Crystal, Space group, Theory, Formation enthalpy [eV atom⁻¹]
KTlFe₂O₄, R3̄, r2SCAN meta-GGA, -1.57
Ta5Ge3N, P63/mcm, r2SCAN meta-GGA, -0.56